Simulation summary

formula	symmetry	case	functional	remark	result
amorphous HfO$_{2}$ with 6.7 OH per 100 Å² of surface	-	reaction O-H* + AlMe2(OiPr) → O-AlMe2* + iPrOH (AlMe2(OiPr) = isopropoxodimethylaluminium), 1.19 nm² cell	optB88-vdW//r2SCAN+rVV10	r2SCAN+rVV10 missed its lab check on barriers; one patch of a glass that a learned potential made	E$_{TS}$ relative to the separated reactants -2.19 eV
a-GaZnO (Ga:Zn = 1:5)	-	O atom (bonded to 1 Ga and 3 Zn; to 1 Ga and 2 Zn without the defect; 2.72 Å from the defect) at an O vacancy holding one H (charge -1; as H on metal; the missing O was bonded to 1 Ga and 2 Zn; nearest metals Zn at 1.8 Å, Zn at 2.1 Å, Zn at 2.7 Å, Zn at 2.7 Å and Ga at 2.9 Å)	HSE06 on r2SCAN geometries	such values missed their lab check; a learned potential made the glass; metals trap two of the electrons, and in HSE06 such forms are almost never as stable as charge +1	¹⁷O QCC (C_Q) 2.60 MHz
α-cristobalite SiO2(101) with 4.9 single silanols per nm²	-	band of the O-H stretch of OH bonded to Hf and Si (one mode per cell) at the reacting site after the step Hf-O-H* + SiH3(NiPr2) → Hf-O-SiH3* + HNiPr2 (earlier: HfCl4 binds at O-H and loses Cl as HCl, then H2O replaces the grafted group's Cl with OH, releasing HCl (three times)), 1.6 nm² cell	PBEsol	not checked against measurements; the product may have lower forms	infrared intensity I$_{⊥}$ (per cell, field perpendicular to the surface plane) 24 km/mol
the gas-phase reaction ScCp2(SMe) → ScCp2 + SMe	-	-	r2SCAN-D4//PBE0-D3(BJ)	not checked against measurements	bond dissociation enthalpy, ΔH_298 343.6 kJ/mol
rocksalt-structured GaN with substitutional Hf (12.5% of cation sites) and charge-compensating cation vacancies (4.17% of cation sites)	-	stress-free, one quasi-random Ga40Hf6N48 cell	r2SCAN+rVV10	-	CN_eff(Hf) 5.8; average bond distance of Hf to its bonded neighbors 2.169 Å; CN_eff(Ga) 5.7; average bond distance of Ga to its bonded neighbors 2.103 Å; CN_eff(N) 5.5; average bond distance of N to its bonded neighbors 2.113 Å
tetragonal MoSi$_{2}$	I4/mmm, tetragonal	C11b structure, under a constant hydrostatic tension of 2 GPa, in tension along [001], other stresses relaxed, stress and strain counted from the hydrostatic state	r2SCAN	-	frequency of the softest non-translational phonon mode in a small supercell under 5% tensile strain (negative values denote imaginary modes) 4.60 THz; frequency of the softest non-translational phonon mode in a small supercell under 7.5% tensile strain (negative values denote imaginary modes) 3.07 THz
B in place of one Ti atom in the top plane of the Si/Ti-terminated C54-TiSi2(131) surface	-	axes a < b < c, B relaxes off the site	RPBE on rescaled rev-vdW-DF2 geometries	the same calculation in rev-vdW-DF2 missed its lab check on pure metals; metastable, as the impurity lies lower away from the site	reaction energy of B-for-Ti substitution by BH$_{3}$ gas, with 3/2 H$_{2}$(g) and solid Ti as by-products 1.69 eV
Nb–Bi pair (neutral atoms, isolated)	-	lowest electronic state found, relative to the separate atoms	scalar-relativistic r2SCAN	not checked against measurements; lacks spin-orbit coupling, which matters here	interatomic potential energy U(r) at r = 1.8 Å 10.96 eV; interatomic potential energy U(r) at r = 2 Å 3.322 eV; interatomic potential energy U(r) at r = 2.2 Å -0.403 eV; interatomic potential energy U(r) at r = 2.4 Å -1.797 eV